crystal; method; distance to the nearest W atom (at the easiest hop's saddle) [Å]; height above the clean surface's outermost atom (at the easiest hop's saddle) [Å]; Bader charge (at the easiest hop's saddle) [e]; magnitude of its Hirshfeld spin moment (at the easiest hop's saddle) [μB]
a single Au adatom on W(110) under 1.5% of biaxial compression; r²SCAN+rVV10; 2.62; 2.24; -0.48; 0.00